Crystal & Method & Remark & Reaction enthalpy ΔH_r (298 K) [kJ mol⁻¹] \\
\hline
gas-phase formation of SiHCl₃ and SiH₃SiH₂Cl from SiCl₄ and Si₂H₆ via ligand exchange & PBE0-D3(BJ)//ωB97X-D3(BJ) & not checked against measurements & 1.7 \\